First-principles data

According to transition-state theory on r²SCAN+rVV10, RuO4 adsorbed on a full inhibitor layer of 2,2,6,6-tetramethyl-3,5-heptanedione (enol) (bound by Hthd → C11H19O2* + ½ H2; 1.9 per nm²), less one molecule per cell, on Ru (0001), bare (A = 1.57 nm² per cell) (remark: not checked against measurements; the adsorbed precursor has a lower state, perhaps behind a barrier; with estimated vibrations) has an Arrhenius activation energy of molecular desorption at 250 °C of 4.90 eV, a log10 of the prefactor of molecular desorption in s⁻¹ at 250 °C of 17.7, a log10 k_des (k_des in s⁻¹) for desorption of the intact molecule at 150 °C of -40.7, a log10 k_des (k_des in s⁻¹) for desorption of the intact molecule at 250 °C of -29.5 and a log10 k_des (k_des in s⁻¹) for desorption of the intact molecule at 350 °C of -21.9. According to HSE06 on r²SCAN geometries (VASP), C on Sb's site at the antiphase boundary on (110) in GaSb (F-43m) (charge -1) (remark: not checked against measurements) has a segregation energy at the site closest to the fault plane (negative = bound) of 0.194 eV and an E_seg at the most stable site near the fault, negative for binding of -0.011 eV. According to RPBE on rescaled r²SCAN geometries, cleavage fracture on (001) planes in niobium trialuminide (I4/mmm, no. 139) (D022 structure, cut between atomic planes 2.14 Å apart, with Al outermost on one side and Nb and Al on the other) (remark: not checked against measurements) has a rigid W_sep (both faces together, unrelaxed) of 4.01 J/m2 and a σ_max of the rigid traction–separation curve (estimated at the r²SCAN peak position) of 26.3 GPa. At the PBEsol ΔSCF on r²SCAN+rVV10 geometries level, a W atom (in C12H31N4W; bonded to 4 N, and to O of the surface) of reacted W(NtBu)2(NMe2)2 (turned into C12H31N4W (with H from the slab, on O)) on am-Al2O3 with a surface OH concentration of 7.2 per nm² (surface coverage 0.45 nm⁻²) (remark: its lab check passed, but had no case like this; one small patch, and a learned potential made the glass; the surface is metastable, as it has a lower form; its calibration, in a metal, may not carry over; other products may be lower; less sure for a transition metal in a compound) shows a W 4f7/2 core-electron binding energy (CEBE) from the adsorbate-free substrate's vacuum level on a scale anchored to one measured line of 38.47 eV. According to HSE06, fluorine substituting for oxygen in amorphous indium gallium zinc oxide (In:Ga:Zn = 1:4:1) (remark: a learned potential made the glass; not checked against measurements; some of its traps are shallow in r2SCAN, and may ionise in a larger cell) has a σ of ε(+1/-1) over sites of 0.22 eV. According to r²SCAN on r²SCAN+rVV10 geometries, intact adsorbed aniline on (2×1)-reconstructed Si(100) surface with one Si–OH and one Si–H per dimer, all Si–OH on the same side of the row (surface coverage 0.85 nm⁻²) has a change in vacuum level on adsorption (after minus before) of -0.23 eV. According to HSE06 on r²SCAN geometries, an In atom (bonded to 6 O at 2.10 to 2.34 Å) in amorphous In2O3 (defect-free, quenched sample 3) (remark: such values missed their lab check, which had only other elements; a learned potential made the glass) has an indium-115 quadrupolar coupling C_Q of 158 MHz. According to optB88-vdW//rev-vdW-DF2, CHCC(O)CCHCHC(ads) → CCHCHCC(C)O(ads) + CH(ads) on Ir(111) (remark: the same calculation in rev-vdW-DF2 missed its lab check) has a forward activation barrier from the adsorbed reactant of 1.34 eV. At the r²SCAN+rVV10 level, one Ne atom in SiO2 glass (most favorable site in one cell, center to nearest glass atom 2.87 Å before insertion, shortest contact after insertion 2.88 Å for Ne–O, no thermal motion) (remark: a learned potential made the glass) shows a highest harmonic vibrational wavenumber of the guest in the rigid glass of 90 cm⁻¹, a 2nd highest harmonic vibrational wavenumber of the guest in the rigid glass of 70 cm⁻¹ and a guest harm. vib. freq. (3rd highest, glass fixed) of 30 cm⁻¹. At the HSE06 level, the Mn_Ga defect in indium gallium zinc oxide (P2/m, no. 10) (Ga and Zn ordered in rows, charge 0, spin 2, about Cs symmetry, nucleus: O with 2 Zn at 1.96 Å, 1 Mn at 1.97 Å and 1 Ga at 2.08 Å, 1.97 Å from the atom with the most spin) shows an isotropic part of the ¹⁷O hyperfine tensor of -8.30 MHz, an anisotropic ¹⁷O hyperfine coupling constant b (A∥ = a + 2b) of 0.97 MHz, a quadrupolar coupling constant χ of oxygen-17 of 1.23 MHz, an EFG asymmetry parameter η of 0.45, a Voronoi atomic spin population ρ of 0.068 electrons and a s-orbital spin population in the atom's PAW sphere of 0.004 electrons. At the PBEsol on rescaled r²SCAN geometries level, rhodium monosilicide (Pnma, no. 62) shows a bulk density of states at the Fermi energy of 0.284 states/(eV atom). According to r²SCAN+rVV10, co-substituted antipolar Pbca-ZrO2 with Y at a cation fraction of 12.5% and F at an anion fraction of 6.25% (fully relaxed Zr28Y4O60F4 supercell, one special quasi-random structure) has a mean Bader charge on Y atoms of 2.26 e, a mean Bader charge on Zr atoms of 2.69 e, a mean Bader charge on O atoms of -1.35 e and a mean Bader charge on F atoms of -0.82 e. At the scalar-relativistic MP2 level, the potassium–zirconium neutral-atom pair in isolation (CM-frame energies, classical scattering off the repulsive wall of the lowest electronic state found) (remark: not checked against measurements) shows a momentum-transfer cross section at 100 eV of 4.28 Å², a momentum-transfer cross section at 300 eV of 2.53 Å² and a momentum-transfer cross section at 1000 eV of 1.27 Å². According to r²SCAN+rVV10, the reaction O-H* + MoO2Cl2 → O-MoO2Cl* + HCl on wurtzite-structure (B4) CoO(0001) with 5.7 bridging OH per nm², standing in for the native oxide of cobalt (A = 1.40 nm² per cell) (remark: not checked against measurements; other bonds change too) has a reaction energy to the fully separated products, referenced to the separated reactants of -1.49 eV. According to r2SCAN, an interstitial N2 molecule in a-InGaZnO of composition In:Ga:Zn = 1:3:2 (site: beside a void, form at q = 0: N2 molecule, metal bonds: none on either N, E_C − E_F = 0 eV, reference: N2(g)) (remark: a learned potential made the glass; not checked against measurements; without dispersion; one site in one model) has a charged-state formation energy (q = 0) of 0.83 eV. At the B2GP-PLYP-D3(BJ)//ωB97X-D3(BJ) level, gaseous RuO2Br2 (name: dibromodioxoruthenium) shows a singlet–triplet electronic energy gap (E_T − E_S) of 0.87 eV. According to r2SCAN, Al0.67Sc0.33N in the flat-layer P6_3/mmc-type hexagonal structure (planarity imposed), 16.7% of cation sites occupied by In (fully relaxed Al24Sc16In8N48 supercell, one special quasi-random structure) (remark: not checked against measurements) has a unit-cell edge length a of 3.504 Å and a lattice constant c of 4.432 Å. At the ωB97M(2)//PBE0-D3(BJ) level, the gas-phase reaction In(dmap)3 + H2O → In(OH)(dmap)2 + Hdmap (dmap: 1-dimethylamino-2-propoxo) (remark: not checked against measurements) shows a heat of reaction at 298 K (ΔH, negative if exothermic) of 17.9 kJ mol⁻¹. At the r²SCAN-D4//ωB97X-D3(BJ) level, the gas-phase ion-pair formation e⁻ + MoCpCl(CO)3 → MoCl(CO)3⁻ + Cp⁺ + e⁻ (remark: not checked against measurements) shows a thermodynamic energy threshold E_thr at 0 K of 7.80 eV. At the HSE06-D3(BJ)//r²SCAN+rVV10 level, the ligand transfer O* + SO2Cl2 → O-SO2Cl* + Cl*, which hands Cl to a top Sn atom (originally bonded to 5 O) on adsorbate-free rutile-type SnO2(110) (surface area of 1.29 nm² per cell) (remark: not checked against measurements; sensitive to the slab's thickness) shows a binding energy of the reactant on the surface before reaction (negative if bound) of -1.27 eV, a ΔE from the separated reactants to the product of -2.68 eV and a lowest reaction energy found among the sites, separated reactants to product of -3.23 eV. At the PBEsol + Boltzmann transport with a constant relaxation time level, Ni2ScAl (Fm-3m) (r2SCAN structure) (remark: the same calculation in r2SCAN missed its lab check on Hall coefficients for a constant mean free path) shows a 295 K ordinary Hall coeff. (low field, − for electrons, + for holes) of 0.821 ×10⁻¹⁰ m³/C. At the rev-vdW-DF2 level, the reaction Rh(CH3C(O)CHC(CH2)O)(acac)* → Rh(acac)* + CH3C(O)CHC(CH2)O* on Rh(111) precovered with 2.5 I per nm² (1.57 nm² cell, acac: acetylacetonate) (remark: DFT didn't follow the whole path) shows a d(Rh–O) at the transition state for the bond being cleaved of 3.28 Å, a modulus of the imaginary harmonic frequency of the transition structure on a rigid slab of 110 cm⁻¹, a Q_ads^TS (Bader, net) of -0.87 e and a zero-point energy contribution to the forward activation barrier of -0.07 eV. According to RPBE on rescaled r²SCAN geometries, a free-standing 1.01 nm thick (0001) film of TaN (P-6m2) (7 atomic layers, both faces Ta-terminated, 300 K, current along [11-20]) (remark: not checked against measurements; functionals differ widely on its moments) has a ballistic conductance per width G/W at -0.2 eV relative to the Fermi level of 11.0 G₀/nm, a ballistic conductance per width G/W at -0.1 eV relative to the Fermi level of 10.2 G₀/nm, a ballistic conductance per width G/W at +0.1 eV relative to the Fermi level of 7.11 G₀/nm and a ballistic conductance per width G/W at +0.2 eV relative to the Fermi level of 5.55 G₀/nm. According to rev-vdW-DF2, the CH2C(C)CCH* → CH2CC* + CHC* step on ruthenium/silicon-terminated CsCl-type RuSi(110) has a stretched C–C distance of the dissociating bond in the transition state of 2.31 Å, a modulus of the imaginary harmonic frequency of the transition structure on a rigid slab of 319 cm⁻¹, a Q_ads^TS (Bader, net) of -2.04 e and a zero-point energy contribution to the forward activation barrier of -0.13 eV.